formula & space group & method & wavenumber of the lowest-lying optical phonon at the Brillouin zone centre (negative if imaginary) [cm^-1] \\
\hline
MgLaPt & P4/nmm & DFT (PBEsol) & 60.31 \\
Zr₄TiZn₅ & P4/mmm & DFT (PBEsol) & 66.38 \\
In₂Al₃Sb₅ & I4̄m2 & PET-MAD-S 1.6 (machine-learned potential) & 37.66 \\
SrRhAs & P63/mmc & DFT (PBEsol) & 62.30 \\